Computed values

amorphous InGaZnO4, O atom (bonded to 2 In and 1 Zn; 2.13 Å from the defect) at interstitial H (charge +1; as a hydroxyl; nearest metals Zn at 2.2 Å, Ga at 2.4 Å, In at 2.7 Å, Ga at 2.8 Å and In at 2.9 Å); r2SCAN (remark: not checked against measurements; a learned potential made the glass; without the cell's charged background, about 0.2 eV higher per unit of positive charge; with the core hole its sign may differ); initial-state O 1s binding-energy shift (relative to its element's mean in the defect-free film): -0.95 eV; initial-state O 1s binding-energy shift (relative to the same atom without the defect): 0.11 eV